First-principles data

The reaction Si-O + HF → Si-F + H-O of one molecule with one Si-O bond in low-density amorphous SiO2 (at one 1.61 Å bond picked for a low transition state, with the attacked Si bonded to 4 O, and the leaving O to 2 Si at an angle of 125° to the bond, before the molecule comes) was studied in r²SCAN+rVV10 (remark: the glass is a bond-switching model), where its Bader atomic charge Q of the attacked silicon centre equals 3.26 e and its Bader charge of the leaving oxygen equals -1.62 e.

Within r²SCAN-D4//ωB97X-D3(BJ), gaseous RhBr4 (name: rhodium tetrabromide) (remark: not checked against measurements) is found to have an ionisation energy (vertical) of 9.08 eV, an adiabatic IP of 8.84 eV and a vertical electron affinity (VEA) of 3.51 eV.

the surface reaction H2(ads) + O(ads) → OH(ads) + H(ads) on Ru(0001) bearing 11.8 preadsorbed O per nm² (1.02 nm² cell) was studied in optB88-vdW//rev-vdW-DF2 (remark: the same calculation in rev-vdW-DF2 missed its lab check on clean surfaces' barriers; a stray imaginary mode, so a lower structure may lie near), where its energy barrier measured from the isolated adsorbed reactants equals 0.97 eV.

Within HSE06, interstitial Ru in monoclinic HfO2 (P21/c) (net spin 1 μB at charge +1 and 0 μB at charge 0) is found to have a mass-weighted structural difference ΔQ = (Σ m_i ΔR_i²)^½ between charge states +1 and 0 of 2.75 amu^½ Å and a largest shift in atomic position between the relaxed +1 and 0 charge states of 0.14 Å.

Within r²SCAN on HSE06 geometries, the Al(Si)-N(Si) complex in c-silicon (charge -1, spin 1/2, about Cs symmetry, nucleus: Si with 4 Si at 2.35 to 2.36 Å, 5.84 Å from the atom with the most spin, mean of 2 alike) (remark: the isotropic part lacks core polarization) is found to have a ²⁹Si isotropic hyperfine coupling constant of -20.7 MHz and a ²⁹Si anisotropic hyperfine parameter b (with A∥ = a + 2b) of -1.97 MHz.

Within r²SCAN, an O atom (bonded to 1 Ga and 2 Zn; 2.00 Å from the defect) at interstitial H (charge +1; as a hydroxyl; nearest metals Ga at 2.5 Å, In at 2.6 Å, Zn at 2.7 Å, Ga at 2.9 Å and Ga at 3.3 Å) in amorphous In-Ga-Zn oxide (In:Ga:Zn = 1:3:2) (remark: not checked against measurements; a learned potential made the glass; without the cell's charged background, about 0.2 eV higher per unit of positive charge; with the core hole its sign may differ) is found to have an initial-state chemical shift of the O 1s binding energy from its mean in the defect-free film of -0.41 eV and a defect-induced initial-state shift in the O 1s binding energy of the same atom of 0.30 eV.

Within r²SCAN, an O atom (bonded to 4 In at 2.08 to 2.28 Å) in amorphous In-Zn oxide (In:Zn = 2:1) (defect-free, quenched sample 2) (remark: such values missed their lab check; a learned potential made the glass) is found to have a ¹⁷O quadrupole coupling C_Q (eQV_zz/h) of 3.08 MHz and a quadrupole asymmetry parameter η of 0.82.

CCHCH2CCCHCHC/Rh(211) was studied in rev-vdW-DF2 (remark: this method missed its lab check), where its energy of formation from CH4(g) and H2(g) equals 7.22 eV.

Within PBEsol, the hcp Ru(0001) / 3 atomic planes of Ta-terminated rock-salt TaN(111) / CsCl-type NiAl(110) junction (listed from the bottom up, matched at 21:16:11 surface cells, strained by up to 2.9%, each crystal's close-packed rows turned from the last one's by 11° then 11°) (remark: the same calculation in r2SCAN missed its lab check; an idealized interface) is found to have an interfacial work of adhesion between TaN and the underlying Ru of 5.81 J m-2 and an interfacial work of adhesion, TaN to upper NiAl of 4.29 J m-2.

Within ωB97M-V/SMD//B3LYP-D4, the aqueous cleavage of the Si-N bond of Si(OH)3-N(SiH3)2 (a cluster model of silicon nitride) by HF (3 further explicit waters, etchant at 1 mol/L, associative path) (remark: this method missed its lab check) is found to have an electronic energy ΔE of the prereaction complex referenced to the free reactants of -36.5 kJ/mol, an E_el(TS1) − E_el(separated reactants) for Si–F bond formation with 2 H transfers of -10.7 kJ/mol, an E_el(INT1, adduct) − E_el(separated reactants) of -34.4 kJ/mol, a ΔE(TS2, H transfer) relative to separated reactants of -8.9 kJ/mol, an electronic energy of the addition intermediate Int2 relative to the separated-reactant asymptote of -60.8 kJ/mol and a ΔE_el of the Si–N bond-breaking transition state TS3 vs. separated reactants of -57.1 kJ/mol.

Within r²SCAN+rVV10 on rescaled rev-vdW-DF2 geometries, P in place of one Si atom 5.1 Å below the Si-terminated C49-TiSi2(021) surface (axes a < c < b) (remark: the same calculation in rev-vdW-DF2 missed its lab check on pure metals; the real surface would probably be partly covered by its own adatoms) is found to have a substitution energy of P for Si (P referenced to gas-phase PH3 minus 3/2 H2, Si to solid Si) of -0.28 eV.

Within rev-vdW-DF2, P on Se's site in free-standing monolayer PdSe2 (pentagonal) (remark: a lower bound, as the guest's own compounds aren't counted; not checked against measurements) is found to have a formation energy of the neutral defect under Se-rich conditions, with P from black P of 0.58 eV and a formation energy of the neutral defect under Pd-rich conditions, with P from black P of 0.39 eV.

Within r²SCAN-D4//ωB97X-D3(BJ), dissociative ionization of gas-phase CoI(CO)3 by electron impact to give Co(CO)3⁺ + I + 2e⁻ (remark: not checked against measurements; a ground state's spin is unsure) is found to have a reaction threshold energy from thermochemistry at 0 K of 10.10 eV.

Within RPBE ΔSCF on r²SCAN+rVV10 geometries, an O atom (bonded to C; O-C 1.16 Å) of intact adsorbed Co(CO)3(NO) on clean (010) face of orthorhombic NiSi (Pnma, shortest axis b) (coverage 0.89 per nm²) (remark: its lab check passed, but had no case like this; the thin slab distorts; the surface is metastable, as it has a lower form; partly dissociated, with a bond stretched by over 18%; a bond of the surface opens) is found to have an E_B(O 1s) (E_F = 0, calibrated to one experimental line) of 531.68 eV.

the gas-phase dissociation SiMe(NMe2)3 → SiMe(NMe2)2 + NMe2 was studied in ωB97M-V//ωB97X-D3(BJ) (remark: not checked against measurements), where its BDE(0 K) equals 4.27 eV.

An In atom (neighbours O at 2.05, 2.13, 2.14, 2.25, 2.31 and 2.31 Å; nearest metal Ga at 3.14 Å) in amorphous InGaO_x (In/Ga = 3/1) (defect-free, quenched sample 1) was studied in r²SCAN ΔSCF (remark: not checked against measurements; a learned potential made the glass), where its core-electron binding energy shift ΔCEBE of In 3d from the In mean in the defect-free film equals 0.22 eV.

The reaction N-H* + MoCp2H2 → N-MoH2(C5H5)* + CpH (MoCp2H2 = bis(cyclopentadienyl)dihydridomolybdenum) at a full inhibitor layer of acetylacetone (enol) (bound by Hacac + NH2* → C5H7O2* + NH3; 3.4 per nm²) on a-Si3N4 surface bearing 4.3 NH2 groups and 4.3 NH groups per nm² (1.16 nm² cell, gas at 10 Pa) was studied in transition-state theory on optB88-vdW//r²SCAN+rVV10 (remark: not checked against measurements; a structure isn't fully relaxed; from a constrained structure, not a true saddle; its edge-sharing tetrahedra may be unusually reactive; one patch of a glass that a learned potential made; the slab has a lower form; with estimated vibrations), where its log10 of the first-order rate constant for reaction of the adsorbed species, in s⁻¹, at 250 °C equals -62.5.

Within scalar-relativistic ωB97M-V, a two-atom system of uncharged O and Pt in free space (lowest electronic state found, relative to the separate atoms) (remark: not checked against measurements) is found to have a V(r = 0.2 Å) of 9730.3 eV, a V(r = 0.25 Å) of 6005.8 eV, a V(r = 0.3 Å) of 3889.1 eV, a V(r = 0.35 Å) of 2597.7 eV, a V(r = 0.4 Å) of 1800.2 eV and a V(r = 0.45 Å) of 1286.7 eV.

Fe on Si's site in Si2N2O (Cmc21) (charge 0, spin 2, about C1 symmetry, nucleus: Si with 1 O at 1.62 Å and 3 N at 1.70 to 1.73 Å, 3.11 Å from the atom with the most spin) was studied in PBEsol on HSE06 geometries (remark: the isotropic part lacks core polarization), where its ²⁹Si isotropic hyperfine coupling constant equals -6.00 MHz and its ²⁹Si anisotropic hyperfine parameter b (with A∥ = a + 2b) equals -0.75 MHz.

a two-atom system of uncharged Rh and Ta in free space (lowest electronic state found, spin-unrestricted) was studied in scalar-relativistic LDA (remark: unlike r2SCAN's), where its excess of α over β electrons at an interatomic distance of 0.35 Å equals 0.00, its excess of α over β electrons at an interatomic distance of 0.6 Å equals 2 and its excess of α over β electrons at an interatomic distance of 1.2 Å equals 2.

An ordered monolayer of the phosphonic acid C12H27O3P (R-PO(OH)2 → RPO3H* + H*, R = dodecyl, H* on a surface anion) on clean (-111) surface of monoclinic ZrO2 was studied in rev-vdW-DF2 (remark: not checked against measurements; a small difference, which magnifies errors; at one density or more, a proton has passed between the heads, so the equation gives their average form; at one density or more, protons moved, so the layer isn't quite the equation's product), where its incremental reaction energy per added molecule (2.25 → 4.51 nm⁻², negative if exothermic) equals -2.6 eV.

Within PBE0-D3(BJ)//ωB97X-D3(BJ), gaseous SrI (name: strontium monoiodide) (remark: not checked against measurements; the neutral has a lower form) is found to have an ionisation energy (vertical) of 5.57 eV, an adiabatic IP of 5.60 eV and an adiabatic electron affinity (AEA) of 1.22 eV.

Within r²SCAN on r²SCAN+rVV10 geometries, a surface W atom (bonded to 10 W, and to O of the adsorbate; 0.1 Å above the adsorbate-free surface's top heavy atom; one of 2 alike) beside reacted Si(OEt)4 (split into C6H15O3Si (on W) and C2H5O (on W)) on bare W(110) (coverage 0.88 per nm²) (remark: other products may be lower) is found to have a W Bader charge (ground state) of 0.30 e and a Bader charge of W with the core hole (hole charge included) of -0.28 e.

Within G₀W₀@r²SCAN + r²SCAN+rVV10 relaxation energies, Ge(W) in tungstenite (tungsten disulfide) (P63/mmc) (remark: not converged with the cell's size; not checked against measurements) is found to have a (2-/1-) double acceptor level above the valence band of 0.99 eV.

Within r²SCAN ΔSCF on r²SCAN+rVV10 geometries, an O atom (in C8H10O2Ru; bonded to C; one of 2 alike) of the adsorbed product of the step Ru(dmbd)(CO)3 → Ru(dmbd)(CO)2* + CO* (dmbd = 2,3-dimethylbutadiene) on clean (111) surface of aluminum (coverage 0.91 per nm²) (remark: not checked against measurements; the product may have lower forms) is found to have a ΔE_B(O 1s) with Φ of the adsorbate-free surface added, referenced to the O site bonded to C in gaseous Ru(2,3-dimethylbutadiene)(CO)3 of -2.24 eV, an initial-state part of the O 1s shift (relative to O bonded to C in gaseous Ru(dmbd)(CO)3, after adding the adsorbate-free surface's work function) of 0.13 eV and a final-state (screening) part of the O 1s shift (relative to O bonded to C in gaseous Ru(dmbd)(CO)3, after adding the adsorbate-free surface's work function) of -2.37 eV.

Within r²SCAN, S at the Σ5 (001) twist grain boundary in fcc Ir (one solute atom per 0.74 nm²) (remark: only its sign was checked against measurements) is found to have a change in ideal work of separation per segregant atom, Rice-Wang thermodynamic model, segregant remaining at its as-fractured site (negative if embrittling) of -3.11 eV and a change in work of separation per area, solute retained at the site exposed by cleavage of -0.67 J m-2.

P_S substitutional impurity in unsupported Janus monolayer MoSSe with 2H structure was studied in rev-vdW-DF2, where its q at E_F = E_VBM + E_g/2 equals -1 e.

Within r²SCAN, an In atom (with a share of the trapped electrons; neighbours O at 2.13, 2.16, 2.26, 2.34 and 2.47 Å; nearest metal In at 2.96 Å; 3.86 Å from the defect) at an O vacancy holding one H (charge -1; as H on metal; the missing O was bonded to 3 In; nearest metals In at 1.9 Å, In at 2.0 Å, In at 2.2 Å, Zn at 3.0 Å and In at 3.1 Å) in InGaZnO4 in the amorphous phase (remark: a learned potential made the glass; it may ionize in a larger cell; metals trap two of the electrons, and in HSE06 such forms are almost never as stable as charge +1) is found to have a sphere-projected s population difference for the same atom (defective minus defect-free) of 0.06.

Within harmonic transition-state theory on optB88-vdW//rev-vdW-DF2, the reaction Mo(OH)Cl4* → MoOCl4* + H* on Si-terminated Mo3Si(110) (remark: the same calculation in rev-vdW-DF2 missed its lab check on barriers) is found to have a log10(k_1/s⁻¹), forward step, T = 200 °C of 3.6, a log10(k_1/s⁻¹), forward step, T = 300 °C of 5.2, a log10(k_1/s⁻¹), forward step, T = 400 °C of 6.4 and a log10 of the site-normalized backward rate constant in s⁻¹ at unit coverages, 300 °C of 4.8.

An O atom (bonded to 2 Si at 1.60 to 1.64 Å with an angle of 152°; 3.3 Å from the defect's centre; 1.0 Å into the amorphous SiO2 from the Si/SiO2 interface at the channel's upper face) at a Si dangling bond (backed by three Si) (charge 0; spin moment 1 μB; 0.7 Å into the Si from the Si/SiO2 interface at the channel's upper face) in a stack of Al-doped HfO2/SiO2/Si(001) was studied in HSE06 ΔSCF (remark: atoms' shifts narrowly missed their lab check; one small model of the interface; the mean of any spin-split line), where its O 1s XPS chemical shift from the mean line inside the amorphous SiO2 on the top face of the channel in the defect-free stack equals -0.70 eV.

Within HSE06 on r²SCAN geometries, an O atom (neighbours Ga at 1.76 Å (which has 3 O), Ga at 1.79 Å (4 O); 2.21 Å from the defect) at an O vacancy holding one H (charge +1; as H on metal; the missing O was bonded to 3 Ga; nearest metals Ga at 1.7 Å, Ga at 1.8 Å, Ga at 2.2 Å, Ga at 3.5 Å and Ga at 3.5 Å) in amorphous GaZnO_x (Ga/Zn = 5/1) (remark: such values missed their lab check; a learned potential made the glass; the sign means little, as η is near 1) is found to have a ¹⁷O quadrupole coupling C_Q (eQV_zz/h) of -5.38 MHz and a quadrupole asymmetry parameter η of 0.95.

a (001)-oriented SrRuO3/P4mm-BaTiO3/SrRuO3 heterostructure with SrO-terminated electrodes under short-circuit boundary conditions (17 cation planes thick, ending in TiO2, cubic perovskite SrRuO3 strained to fit the film, abrupt single-domain model, with Zr in place of all the outermost cations at its top interface, polarized away from the top interface) was studied in r²SCAN+rVV10 (remark: not checked against measurements; a band edge is near the Fermi level in r2SCAN+rVV10, so carriers may spill into the film), where its out-of-plane zero-field polarization of the structure at the film center equals 26.6 μC cm⁻² and its displacement field D in the middle of the film equals 25.6 μC cm⁻².